Computed values

crystal & system & method & remark & ⁶⁷Zn quadrupolar coupling constant C_Q [MHz] \\
\hline
glassy InGaZnO$_{4}$ & Zn atom (bonded to 4 O at 1.89 to 2.05 Å), defect-free, melt-quenched sample 3 & r²SCAN with semicore states & such values missed their lab check; a learned potential made the glass & 17.8 \\